We ran ωB97M-V//ωB97X-D3(BJ) on the gas-phase dissociation LaCl3(SMe2)⁻ → LaCl2(SMe2)⁻ + Cl (remark: not checked against measurements; a ground state's spin is unsure) and found that its ΔE of dissociation at 0 K is 5.64 eV.

When a vacant Si site in beta-silicon carbide (total magnetization (μB): 0 for q = 0, 1 for q = -1, metastable minimum for q = -1) is calculated with HISS (remark: the spin is unsure; may be a broken-symmetry spin state; such values missed their lab check), the free-to-bound emission linewidth at 0 K (hole capture in charge state -1) is 0.41 eV.

When a surface O atom (bonded to 2 Zn, and to Ti of the adsorbate; 0.3 Å below the adsorbate-free surface's top heavy atom) beside intact adsorbed TiCl4 on amorphous InGaZnO4 with 6.9 OH per nm² (coverage 0.86 per nm²) is calculated with r2SCAN+rVV10 (remark: one small patch, and a learned potential made the glass; the surface is metastable, as it has a lower form; a bond of the surface opens), the smallest bonded O–Zn distance is 1.98 angstrom, the longest O–Zn bond length is 2.24 angstrom and the surface–adsorbate O–Ti bond length is 1.69 angstrom.

We ran r2SCAN+rVV10 on a free-standing (011) film of 8 cation layers cut from polar orthorhombic (Pca21) Hf0.5Zr0.5O2 (polar axis c, Hf and Zr in alternate planes, with 1 HCl taken up on each face per 37 Å² cell) (remark: not checked against measurements; includes the effect of the field from its faces' net charge; it may have no barrier to the lower form; only metastable) and found that its slab energy in excess of the bulk crystal and free HCl at 0 K, divided by the total area of both surfaces is 1.052 J/m², its energy measured from the monoclinic (P21/c) bulk and a reservoir of free HCl at 0 K is 346.4 meV per cation and its relative energy (vs. this slab's lowest-energy structure found) is 55 meV per cation.

When a Ga atom (with a share of the trapped electrons; neighbours O at 1.87, 1.89 and 1.93 Å; nearest metal In at 2.60 Å; 3.46 Å from the defect) at interstitial H (charge -1; as a hydroxyl; nearest metals Ga at 2.4 Å, Ga at 2.4 Å, Ga at 2.5 Å, In at 2.7 Å and In at 2.9 Å) in amorphous mixed oxide of indium, gallium and zinc in the atomic proportions 1:4:1 is calculated with r2SCAN ΔSCF (remark: not checked against measurements; a learned potential made the glass; metals trap two of the electrons, and in HSE06 such forms are almost never as stable as charge +1; includes a lasting rearrangement of the glass; without the cell's charged background, about 0.2 eV higher per unit of positive charge), the ΔEB(Ga 2p) with respect to the pristine-film Ga average is -0.41 eV.

We ran r²SCAN on an O atom (bonded to 2 Ga and 1 Zn; 3.30 Å from the defect) at interstitial H (charge +1; as a hydroxyl; nearest metals Ga at 2.4 Å, Zn at 2.5 Å, Ga at 2.7 Å, Ga at 2.8 Å and Zn at 2.8 Å) in amorphous gallium zinc oxide with an atomic Ga:Zn ratio of 2:1 (remark: not checked against measurements; a learned potential made the glass; without the cell's charged background, about 0.2 eV higher per unit of positive charge; with the core hole its sign may differ) and found that its initial-state O 1s core-level shift (CLS) from the mean O binding energy in the defect-free film is 0.37 eV and its O 1s binding energy shift in the initial-state approximation, relative to the same atom without the defect is 0.50 eV.

We ran RPBE+D4 on Cu self-diffusion along the coincidence interface of Cu(111) with two sheets of 2H-MoS2 (matched at 19:12 surface cells, rotated by 6.6°, MoS2 strained by -0.2% and -0.2%) (remark: the same calculation in r2SCAN missed its lab check; an idealized interface) and found that its activation energy Q for diffusion parallel to [1̄01], incl. any defect formation is 1.52 eV, its activation energy Q for diffusion parallel to [12̄1], incl. any defect formation is 1.52 eV and its minimum activation energy over directions, referenced to bulk diffusion is -1.00 eV.

We ran a collision-limit estimate on PBE0-D3(BJ) on the gas-phase reaction InMe2(OSiH3) → InMe2 + OSiH3 (remark: not checked against measurements) and found that its log10 of an upper bound on the high-pressure rate constant in s⁻¹ at 200 °C is -26.0, its log10 of an upper bound on the high-pressure rate constant in s⁻¹ at 300 °C is -18.2 and its log10 of an upper bound on the high-pressure rate constant in s⁻¹ at 400 °C is -12.7.